DFT results

With ωB97M-V//r²SCAN+rVV10, we obtain for the reaction C5H7O2* + H2O → Hacac + OH* at a full inhibitor layer of acetylacetone (enol) (bound by Hacac + OH* → C5H7O2* + H2O; 3.3 per nm²) on a-HfO2 (6.7 OH/nm²) (surface cell area 1.19 nm²) (remark: r2SCAN+rVV10 missed its lab check on layers' densities and losses; one patch of a glass that a learned potential made) a reaction energy (from the separated reactants to the separated products) of 1.00 eV.
With r²SCAN+rVV10//rev-vdW-DF2, we obtain for the dissociation of adsorbed NbCl into adsorbed Nb and Cl on Si-terminated NbSi2(10-12) (remark: this method puts whole depositions too far uphill; the surface itself rearranges) a reaction energy (each species adsorbed separately) of 0.58 eV.
With r²SCAN+rVV10, we obtain for the etch step H(g) → H (on the site's own Si), with the surface's Ge-Si parted (the first reaction of H• near the Si-Ge dimer bond of (*Ge)(*GeH)(*Si)SiH) on 2×1-reconstructed Si0.5Ge0.5(100) surface, one H per dimer atom (four-coordinate silicon site, initial bond distances 1.49 Å to hydrogen, 2.36 Å to silicon, 2.40 and 2.45 Å to germanium, 1.22 nm² cell) (remark: not checked against measurements; one random arrangement of the alloy) a reaction energy (from the separated reactants to the product) of -1.11 eV.
With r²SCAN+rVV10//rev-vdW-DF2, we obtain for transfer of C2H5 from adsorbed Ru(C2H5) to the Ru(0001) surface, leaving a Ru adatom (remark: this method puts whole depositions too far uphill) a reaction energy (each species adsorbed separately) of 0.07 eV.
With r²SCAN+rVV10//rev-vdW-DF2, we obtain for the surface dissociation step CH3O* + * → CH3* + O* on N/Ti-terminated TiN(100) (remark: not checked against measurements) a reaction energy (each species adsorbed separately) of -0.21 eV.
Calculations on the surface dissociation step AlH2* + * → AlH* + H* on Al/Rh-terminated RhAl(110) with rev-vdW-DF2 (remark: this method puts whole depositions too far uphill) yield a reaction energy (each species adsorbed separately) of -0.07 eV.
With optB88-vdW//rev-vdW-DF2, we obtain for SiH2F2_ad → SiHF2_ad + H_ad on RhSi(011) (MnP-type, Si-terminated, axes b < a < c) (remark: not checked against measurements) a reaction energy (each species adsorbed separately) of -0.91 eV.
With HSE06-D3(BJ)//r²SCAN+rVV10, we obtain for the reaction SiH2* → Si* + H2(g) (elimination from an adsorbed fragment; the group's H leaves with one of its own H atoms) bridging the two atoms of one dimer (Ge and Ge) on Ge(001)-(2×1):H surface, apart from the reacting sites (2.56 nm² supercell) (remark: not checked against measurements) a reaction energy (to the separated products) of 1.46 eV, a reaction energy (to the adsorbed products, before desorption) of 1.40 eV and a desorption energy of the gaseous product of 0.06 eV.
Calculations on the surface reaction MoOCl_ads → MoO_ads + Cl_ads on single-crystal Mo(110) with optB88-vdW//rev-vdW-DF2 (remark: this method puts whole depositions too far uphill) yield a reaction energy (each species adsorbed separately) of 0.18 eV.
With HSE06-D3(BJ)//r²SCAN+rVV10, we obtain for the reaction [C4H8O]H* + HfCl4 → [C4H8O]HfCl3* + HCl at a full inhibitor layer of butanal (bound by butanal + H* → C4H9O*; 3.0 per nm²) on hydroxylated m-ZrO2(-111) with 4.5 bridging OH/nm² (surface cell area 1.33 nm²) (remark: not checked against measurements; the separated products may be too high) a reaction energy (from the separated reactants to the separated products) of -1.63 eV.
With RPBE//r²SCAN+rVV10, we obtain for the etch step (*Si)2SiH2 + H(g) → (*Si)SiH3 + *Si• (H• breaking the Si-Si back bond; once the site has reacted with 1 H2) on Si(111) covered by 1 ML H (one per top Si atom) (1.15 nm² supercell) (remark: not checked against measurements) a reaction energy (from the separated reactants to the product) of -1.16 eV.
With rev-vdW-DF2, we obtain for the reaction CCCC* → 2 C2* on Si-terminated PtSi(011) (axes b < a < c) (remark: not checked against measurements) a reaction energy (each species adsorbed separately) of 2.27 eV.
With optB88-vdW//rev-vdW-DF2, we obtain for the reaction CH2C(CH2)C(CH2)CH2* → CH2C(CH)C(CH2)CH2* + H* on Al-terminated RuAl(100) (remark: not checked against measurements) a reaction energy (each species adsorbed separately) of 1.24 eV.
With RPBE//rev-vdW-DF2, we obtain for HCHO* → CH2* + O* on the Mo/N-terminated β-Mo2N(001) surface (remark: not checked against measurements) a reaction energy (each species adsorbed separately) of -0.45 eV.
With rev-vdW-DF2, we obtain for Al(CH3)2Br* → Al(CH3)2* + Br* on the Al-terminated Al3Ta(110) surface (remark: this method puts whole depositions too far uphill) a reaction energy (each species adsorbed separately) of 0.35 eV.
Calculations on the reaction CH2CHCHCHCHCHCC* → CHCHCHCC* + CH2CHCH* on Cu(111) with rev-vdW-DF2 (remark: not checked against measurements) yield a reaction energy (each species adsorbed separately) of 1.40 eV.